First-principles data

the fourth transition state in the aqueous cleavage of the Ge-O bond of Ge(OH)3-OSiH3 (a cluster model of SiGe's oxide) by water, 3 further explicit waters, in pure water, associative path; at this point: Ge-O breaks; ωB97M-V/SMD//B3LYP-D4; Wiberg bond order between the central Ge and the leaving O 0.16; charge of the central Ge in Knizia's intrinsic atomic orbital scheme 1.76 e; leaving O atom charge (IAO) -0.88 e
third transition state in the aqueous cleavage of the Ge-O bond of GeF3-OGe(OH)3 (a cluster model of GeO2) by HF with H3O⁺, 3 further explicit waters, etchant at 1 mol/L, its parts already together, associative path; at this point: H transfer; ωB97M-V/SMD//B3LYP-D4; Wiberg bond order between the central Ge and the leaving O 0.47; charge of the central Ge in Knizia's intrinsic atomic orbital scheme 1.87 e; leaving O atom charge (IAO) -0.83 e
the first intermediate in the aqueous cleavage of the Ge-O bond of GeCl(OH)2-OGeH3 (a cluster model of GeO2) by acid hydrolysis with H3O⁺, 3 further explicit waters, etchant at 1 mol/L, associative path; at this point: adduct; ωB97M-V/SMD//B3LYP-D4; Wiberg bond order between the central Ge and the leaving O 0.58; charge of the central Ge in Knizia's intrinsic atomic orbital scheme 1.62 e; leaving O atom charge (IAO) -0.78 e
intermediate in the aqueous cleavage of the Ge-O bond of Ge(OH)3-OSiH3 (a cluster model of SiGe's oxide) by HBr, 3 further explicit waters, etchant at 1 mol/L, its parts already together, associative path; at this point: adduct; ωB97M-V/SMD//B3LYP-D4; Wiberg bond order between the central Ge and the leaving O 0.34; charge of the central Ge in Knizia's intrinsic atomic orbital scheme 1.55 e; leaving O atom charge (IAO) -0.84 e; WBI(Ge–Br, new bond) 0.73
first intermediate of Ge–O bond scission in Ge(OH)3-OGe(OH)3 (GeO2 cluster model) by aqueous HF2⁻, 3 further explicit waters, etchant at 1 mol/L, associative path; at this point: adduct; ωB97M-V/SMD//B3LYP-D4; Wiberg bond order between the central Ge and the leaving O 0.55; charge of the central Ge in Knizia's intrinsic atomic orbital scheme 1.76 e; leaving O atom charge (IAO) -0.93 e; WBI(Ge–F, new bond) 0.47
second intermediate in the aqueous cleavage of the Ge-O bond of Ge(OH)3-OSi(OH)3 (a cluster model of SiGe's oxide) by H2O2 (keeping its O-O bond), 3 further explicit waters, etchant at 1 mol/L, associative path; at this point: adduct; ωB97M-V/SMD//B3LYP-D4; Wiberg bond order between the central Ge and the leaving O 0.37; charge of the central Ge in Knizia's intrinsic atomic orbital scheme 1.74 e; leaving O atom charge (IAO) -0.85 e
fourth transition state in the aqueous cleavage of the Ge-O bond of Ge(OH)3-OSiH3 (a cluster model of SiGe's oxide) by NH3, 3 further explicit waters, etchant at 1 mol/L, associative path; at this point: Ge-O breaks; ωB97M-V/SMD//B3LYP-D4; Wiberg bond order between the central Ge and the leaving O 0.13; charge of the central Ge in Knizia's intrinsic atomic orbital scheme 1.68 e; leaving O atom charge (IAO) -0.89 e
third transition state in the aqueous cleavage of the Ge-O bond of GeCl3-OGeH3 (a cluster model of GeO2) by H2O2 (keeping its O-O bond), 3 further explicit waters, etchant at 1 mol/L, associative path; at this point: H transfer; ωB97M-V/SMD//B3LYP-D4; Wiberg bond order between the central Ge and the leaving O 0.52; charge of the central Ge in Knizia's intrinsic atomic orbital scheme 1.27 e; leaving O atom charge (IAO) -0.83 e
the sixth transition state in the aqueous cleavage of the Ge-O bond of GeCl3-OGeH3 (a cluster model of GeO2) by H2O2 (keeping its O-O bond), 3 further explicit waters, etchant at 1 mol/L, associative path; at this point: H transfer; ωB97M-V/SMD//B3LYP-D4; Wiberg bond order between the central Ge and the leaving O 0.39; charge of the central Ge in Knizia's intrinsic atomic orbital scheme 1.27 e; leaving O atom charge (IAO) -0.75 e
second intermediate in the aqueous cleavage of the Ge-O bond of Ge(OH)2F-OGe(OH)3 (a cluster model of GeO2) by water, 3 further explicit waters, in pure water, associative path; at this point: adduct; ωB97M-V/SMD//B3LYP-D4; Wiberg bond order between the central Ge and the leaving O 0.68; charge of the central Ge in Knizia's intrinsic atomic orbital scheme 1.76 e; leaving O atom charge (IAO) -0.94 e
the third intermediate in the aqueous cleavage of the Ge-O bond of Ge(OH)2F-OSiH3 (a cluster model of SiGe's oxide) by F⁻, 3 further explicit waters, etchant at 1 mol/L, associative path; at this point: adduct; ωB97M-V/SMD//B3LYP-D4; Wiberg bond order between the central Ge and the leaving O 0.28; charge of the central Ge in Knizia's intrinsic atomic orbital scheme 1.75 e; leaving O atom charge (IAO) -0.85 e
fourth intermediate in the aqueous cleavage of the Ge-O bond of Ge(OH)3-OSiH3 (a cluster model of SiGe's oxide) by two HF, 3 further explicit waters, etchant at 1 mol/L, its parts already together, associative path; at this point: adduct; ωB97M-V/SMD//B3LYP-D4; Wiberg bond order between the central Ge and the leaving O 0.38; charge of the central Ge in Knizia's intrinsic atomic orbital scheme 1.77 e; leaving O atom charge (IAO) -0.83 e